Calculations on Ti3GeN [Cmcm] with r²SCAN yield a shear modulus of elasticity of 107 GPa, a tensile modulus of 267 GPa, a ν of 0.25, a ρ_calc of 5.72 g/cm^3, a hydrostatic bulk modulus of 178 GPa and an AU of 0.62.